Calculated properties

With r²SCAN, we obtain for Y2Sc4Al3C3 [C2/c] a magnetic moment per atom of 0.1 μB per atom.
Calculations on an Al_Be center in CdBeS2 [I-42d] (in the growth that favours it most) with r2SCAN with HSE06 band edges yield a midgap formation energy of -0.31 eV.
With r²SCAN, we obtain for YZn3N3 [P63/mmc] a NN Zn–N separation of 1.96 Å and a NN Y–N separation of 2.40 Å.
With r2SCAN+rVV10, we obtain for a BiHgN(010) slab [P-1] (terminated by 4 N over Bi2Hg) a work function of 3.7 eV.
With r2SCAN+rVV10, we obtain for AuAlTe2 [Pccm] a theoretical lowest direct bandgap of 1.62 eV and a bandgap calculated with spin–orbit coupling (SOC) of 1.03 eV.
With r²SCAN, we obtain for an YFeCoB2(001) slab [I-4m2] (terminated by Y over B) a work function of 3.6 eV.
Calculations on F on O's site in CaH2P2O7 [C2/c] (site 8f at 0.09 0.24 0.6) with r2SCAN with HSE06 band edges yield a (+1/-1) CTL above the VBM of 4.79 eV and a (+1/-1) CTL below the CBM of 2.91 eV.
Calculations on a N_O center in gallium niobate (GaNbO4) [C2/m] (site 4i at 0.36 0 0.3) with r2SCAN with HSE06 band edges yield a number of singly occupied orbitals in the +1 charge state of 2, a number of singly occupied orbitals in the 0 charge state of 1 and a number of singly occupied orbitals in the -1 charge state of 0.00.
With r²SCAN, we obtain for a Sc5Ga3(13-2) slab [C2/m] (terminated by Sc over ScGa) a specific surface energy of 1.3 J m-2.
Calculations on a K_i center in K3BAs2 [C2/c] with DD-RSH-CAM yield a (+1/0) CTL above the VBM of 2.67 eV and a donor ionization energy (+1/0) of 0.14 eV.
With r2SCAN with HSE06 band edges, we obtain for Zr on Lu's site in Lu2Si2O7 [C2/m] a PL band width W(300 K) for hole capture by the 0 state of 0.72 eV.
Calculations on Al-vacancy-assisted migration of Al-site Ge in wurtzite aluminum nitride (-2 charge state) with HSE yield a migration barrier in the (0 0 1) plane of 2.56 eV and a highest transition-state energy among solute hops of 2.56 eV.
Calculations on a Mg_Ba center in Ba2MgBi2 [Cmc21] (site 4a at 0 0.03 0, in the growth that favours it most) with r2SCAN+rVV10 with HSE06 band edges yield a midgap formation energy of 0.85 eV.
Calculations on a v_Hg center in Hg2CdSe3 [Cc] (site 4a at 0.0 0.08 0.0) with r2SCAN+rVV10 with HSE06 band edges (remark: further charges may be stable) yield a (+2/0) CTL above the VBM of 0.14 eV, a (+2/0) CTL below the CBM of 0.23 eV, a (0/-2) CTL above the VBM of 0.27 eV and a (0/-2) CTL below the CBM of 0.11 eV.
Calculations on vanadium monotelluride (VTe) [P4/nmm] with r2SCAN+rVV10 yield a NN V–Te separation of 2.69 Å.
Calculations on S vacancy in Zn8Se7S [F-43m] (in the growth that favours it most) with r2SCAN with HSE06 band edges yield a midgap formation energy of 1.76 eV.
With r2SCAN with HSE06 band edges, we obtain for La on Sr's site in SrCa3O4 [Pm-3m] a (+1/0) CTL above the VBM of 5.00 eV and a donor ionization energy (+1/0) of 0.03 eV.
With r2SCAN with HSE06 band edges, we obtain for a Pt_i center in zinc blende silicon carbide (in the growth that favours it most) (remark: further charges may be stable) a midgap formation energy of 9.37 eV.
Calculations on interstitial Mn in wurtzite ZnO [P63mc] with r2SCAN with HSE06 band edges (remark: further charges may be stable) yield an emission FWHM at room temperature for electron capture in charge state +3 of 0.64 eV.
With RPA+ on r2SCAN's orbitals, we obtain for Li_i diffusion in bulk 2H-molybdenum disulfide (+1 charge state) (remark: this method missed its lab check) a migration barrier in the (0 0 1) plane of 0.54 eV.
Calculations on an O_i center in SrMgB2O5 [P21/c] with r2SCAN with HSE06 band edges (remark: further charges may be stable) yield a zero-phonon line for electron capture in charge state -1 of 3.93 eV, a Franck–Condon shift for electron capture at charge -1 of 2.12 eV, an average phonon energy for electron capture in charge state -1 of 75 meV, a lower bound on the HR factor for electron capture at charge -1 of 28.2, a classical nonradiative multiphonon (NMP) barrier for electron capture in charge state -1 of 0.39 eV and a free-to-bound emission peak (radiative electron capture, initial q = -1) of 1.81 eV.
Calculations on the v_O–Al_Si complex in zircon-type ZrSiO4 with HSE yield a binding energy of the complex ((Al_Si–v_O)⁺² from Al_Si⁰ + v_O⁺², > 0 is attractive) of 1.04 eV, a binding energy of the complex ((Al_Si–v_O)⁺¹ from Al_Si⁻¹ + v_O⁺², > 0 is attractive) of 1.06 eV, a binding energy of the complex ((Al_Si–v_O)⁰ from Al_Si⁻¹ + v_O⁺¹, > 0 is attractive) of 0.84 eV, a binding energy of the complex ((Al_Si–v_O)⁻¹ from Al_Si⁻¹ + v_O⁰, > 0 is attractive) of -0.18 eV and a binding energy of the complex ((Al_Si–v_O)⁻² from Al_Si⁻¹ + v_O⁻¹, > 0 is attractive) of -0.57 eV.
Calculations on a D019 MoCo3(10-11) slab [P63/mmc] (terminated by 2 Co over MoCo) with r²SCAN yield an isotropic surface stress f (tensile positive) of 2.3 N/m.
Calculations on a Ge_i center in scheelite hafnium germanate (in the growth that favours it most) with r2SCAN with HSE06 band edges (remark: further charges may be stable) yield a defect formation energy of the -2 charge state for EF at the valence band edge of 16.73 eV.